We ran SevenNet-0 (machine-learned potential) on a Fe_V center in A15 AuV3 (1 in every 24 substituted) and found that its ΔE_sub is 0.10 eV.
We ran r2SCAN+SOC on a Cu_In center (4-fold site) in In7Pt3 (Im-3m) (1 in every 28 substituted) (remark: doubtful: it includes the strain energy of another functional's geometry) and found that its ΔE_sub is 1.41 eV.
When a Co_Ti center in AlTi2N MAX phase (1 in every 16 substituted) is calculated with PET-OMat-S (machine-learned potential), the ΔE_sub is 2.45 eV.
We ran DFT (PBEsol) on an Ag_Pd center (site 2 of 3) in Pd3RhHf4 (Pm) (1 in every 12 substituted) and found that its ΔE_sub is 1.52 eV.
When Sb substituting for Ge (site 2 of 3) in Sr2Pd3InGe4 (C222) (1 in 12) is calculated with PET-OMat-S (machine-learned potential), the ΔE_sub is -0.07 eV.
We ran r2SCAN meta-GGA on a Ru_Ti center in tetragonal TiSrO3 (I4/mcm) (1 in every 8 substituted) and found that its ΔE_sub is 7.02 eV.
When a Sr_Y center in Al6Y (P4/nbm) (1 in every 4 substituted) is calculated with DFT (PBEsol), the ΔE_sub is 0.91 eV.
We ran r2SCAN meta-GGA on a Sn_In center in In2Mg6N (P4/mmm) (1 in every 8 substituted) and found that its ΔE_sub is -0.18 eV.
We ran r2SCAN-L on a W_Al center in A15 AlMo3 (1 in every 8 substituted) and found that its ΔE_sub is 1.77 eV.
When a Bi_Sr center (5-fold site) in Sn2Sr3O7 (Cmcm) (1 in every 6 substituted) is calculated with WC (remark: doubtful: it includes the strain energy of another functional's geometry), the ΔE_sub is 5.78 eV.
When Ga substituting for Zn (site 3 of 3) in Sr5Zn6 (C2/m) (1 in 18) is calculated with DFT (PBEsol), the ΔE_sub is -0.43 eV.
We ran DFT (PBEsol) on Ga substituting for Au (5-fold site) in Sr2Au3Zn4Al (C222) (1 in 9) and found that its ΔE_sub is 0.50 eV.